RPBE//rev-vdW-DF2 gives the reaction cymene* → cyclo[C(C(CH3)2)CHCHC(CH3)CHCH]* + H* on Ru(10-11) (cymene: p-cymene) an E_a from the adsorbed reactant of 0.34 eV and an E_TS relative to the gas-phase reactant of -0.22 eV.
rev-vdW-DF2 predicts that the reaction MoO2I2* → MoOI2* + O* on Mo(110) precovered with 23.2 B per nm² (1.12 nm² cell) (remark: this method missed its lab check on clean surfaces' barriers; the path may rise further; only an estimate, as no saddle converged) has an E_a from the adsorbed reactant of 0.16 eV and an E_TS relative to the gas-phase reactant of -1.44 eV.